Computed values

Ni(acac) adsorbed on Al-terminated Ni2Al3(10-11) (acac: acetylacetonate) was studied in RPBE//rev-vdW-DF2 (remark: the same calculation in rev-vdW-DF2 missed its lab check), where its formation energy relative to Ni(s), CH4(g), H2O(g) and H2(g) equals 4.08 eV.
oxygen interstitial defect in amorphous In-Ga-Zn oxide of metal composition In:Ga:Zn = 2:1:2 (at a site where it rests at charge 0 as a peroxide ion, with O bonded to Zn at 1.95 Å, In at 2.14 Å, and O bonded to In at 2.17 Å, In at 2.34 Å, Fermi level at the conduction band minimum, against ½O2) was studied in DFT (r2SCAN) (remark: a learned potential made the glass; not checked against measurements, and a related check on crystals missed; one site in one model), where its formation energy at charge -2 equals -0.26 eV.